First-principles data

| crystal | symmetry | system | method | remark | result |
|---|---|---|---|---|---|
| IrFe5 | Cmmm | (0 1 0) facet, slab thickness = 8.6 Å | HSE | - | calculated bandgap 0.00 eV |
| Zr4GeC2As | - | thin (11-20)-oriented layer, ~8 Å thick, outermost Zr replaced by Ti | r²SCAN | doubtful | work function 3.94 eV |
| RuHf2 | P4/mmm | (1 1 0) facet, slab thickness = 4.5 Å | GGA-PBEsol | - | density of states within about 0.2 eV of the Fermi energy 0.998 states/eV per atom |
| TiIrAl3 | Pm-3m | neutral B interstitial, 30-atom cell | v2-sregTM | - | density of states within about 0.4 eV of the Fermi energy 0.734 states/eV per atom; spin polarisation near the Fermi level 30.79 %; net spin magnetisation per cell 5.921 μ_B; maximum site-projected spin moment 0.665 μ_B |